Calculated properties

formula  theory  remark  result
single nitrogen atom on a suspended single-layer 1H-WS2 membrane with one sulfur atom missing from its upper side  transition-state theory on RPBE-D3(0) on r2SCAN+rVV10 geometries  not checked against measurements; a lower path may be missing; the atom probably desorbs more easily than it passes; rough, by a factor of ten or more; no tunnelling  log10 of the penetration rate constant in s⁻¹ from the landing site when arriving from above, 25 °C -108.7; log10 of the penetration rate constant in s⁻¹ from the landing site when arriving from above, 400 °C -40.8
one Ne atom on free-standing graphene with a trivacancy  transition-state theory on rev-vdW-DF2 on r2SCAN+rVV10 geometries  not checked against measurements; assumes that the spin changes freely; rough, by a factor of ten or more; no tunnelling  log10 of the crossing frequency in s⁻¹ through a single pore from the gas at 1 bar, 25 °C -42.1; log10 of the crossing frequency in s⁻¹ through a single pore from the gas at 1 bar, 400 °C -15.3
one F atom on a suspended h-BN monolayer with a N-centred tetravacancy (the N and its three nearest neighbours removed)  transition-state theory on r2SCAN+rVV10  not checked against measurements; bonds of the sheet break open; a lower site may be missing; only between two bound sites, not for getting free; leaving the opening costs more; rough, by a factor of ten or more; no tunnelling  log10 of the rate constant in s⁻¹ for crossing the barrier through the sheet from the landing site at 25 °C 3.9; lg A for crossing the sheet from the landing state, 25 °C, A in s⁻¹ 12.5; log10 of the rate constant in s⁻¹ for crossing the barrier through the sheet from the landing site at 400 °C 8.7; lg A for crossing the sheet from the landing state, 400 °C, A in s⁻¹ 12.6